Simulation summary

compound & symmetry & case & theory & result \\
\hline
MgCuZn & Pm & - & HSE06 & atomic volume 15.4 Å³/atom \\
rhombohedral lanthanum aluminate & R$\bar{3}$c & +0.8% uniaxial deformation along [0001] & PBEsol & strain energy per atom 0.781 meV/atom; stress along the uniaxial loading direction (positive for tension) 2.888 GPa \\